Calculated properties

compound; case; theory; mean C–Si distance over 3 neighbors of the defect C atom in a 64-site cell with one k-point [Å]
diamond cubic Si; C_i center, Cs-symmetric defect, net charge -1; RPBE at r2SCAN's lattice; 1.796